DFT results

TaZr₂C₂ (space group C2/c, monoclinic) was studied in r2SCAN, where its shear modulus equals 130 GPa and its Young's modulus equals 318 GPa.